First-principles data

| Crystal | System | Theory | Remark | Calculated bandgap shift of the undoped host with the same number of added electrons and a uniform compensating background [eV] | Shift of the absorption edge to higher energy in the dopant-free host with the same number of extra electrons in jellium [eV] | Optical mass of the pristine host at the same free-electron density with compensating jellium [m0] | Unscreened Drude plasma energy with the dopants replaced by jellium at the same free-electron density [eV] |
|---|---|---|---|---|---|---|---|
| InN (space group P63mc) doped with 2.0×10²¹ cm⁻³ C (6.25% of the In sublattice) | periodic array of neutral dopants, at the undoped r2SCAN lattice, site symmetry m, no spin-orbit coupling | LAK on r2SCAN geometries | the same calculation in HSE06 missed its lab check; the host is distorted throughout the cell | -0.041 | 2.250 | 0.556 | 2.23 |